DFT results

| crystal | method | remark | result |
|---|---|---|---|
| ScAuSn (110) (F4̄3m) with a Sb₂Se₃ (100) (Pnma) overlayer | r2SCAN+rVV10 | - | work per unit area to separate the interface into two free surfaces 1.31 J/m^2; shortest interatomic distance across the interface 2.63 angstrom; interface dipole barrier 0.24 eV |
| ScPO₄ (100) (I4₁/amd) with a Cr₂AlC (101̄0) (P6₃/mmc) overlayer | r2SCAN+rVV10 | this method failed a lab check: work of separation | work per unit area to separate the interface into two free surfaces 0.51 J/m^2 |
| Pnma Nb2C(201) on P213 CoSi(100) | r2SCAN+rVV10 | - | work per unit area to separate the interface into two free surfaces 3.98 J/m^2; shortest interatomic distance across the interface 1.91 angstrom; work function difference (Nb₂C minus CoSi) -0.59 eV |
| AlGaN₂ (100) (Pmc2₁) [wurtzite (11-20)] with an InGaN₂ (010) (Pmc2₁) [wurtzite (10-10)] overlayer | r2SCAN+rVV10 | - | work per unit area to separate the interface into two free surfaces 2.03 J/m^2; shortest interatomic distance across the interface 1.56 angstrom; interface dipole barrier 0.27 eV |
| SrGa₄ (112) (I4/mmm) with a Ti₂AlN (0001) (P6₃/mmc) overlayer | r2SCAN+rVV10 | - | work per unit area to separate the interface into two free surfaces 2.97 J/m^2; shortest interatomic distance across the interface 2.56 angstrom; work function difference (Ti₂AlN minus SrGa₄) 1.02 eV |
| Fd-3m LaRu2(111) on P42/mnm MgF2(101) | r2SCAN+rVV10 | this method failed a lab check: work of separation | work per unit area to separate the interface into two free surfaces 0.80 J/m^2 |
| Fm-3m Rh(111) on R-3m RbDyS2(0001) | r2SCAN+rVV10 | this method failed a lab check: work of separation | work per unit area to separate the interface into two free surfaces 0.46 J/m^2 |
| Sr (111) coating on Nb-terminated Nb₂AlC (0001) | r2SCAN+rVV10 | - | reversible work per unit area to separate the interface into two free surfaces 2.09 J/m^2; min(W_sep, 2γ_metal) 0.86 J/m^2; wetting angle θ 0 °; film–substrate separation 3.00 angstrom |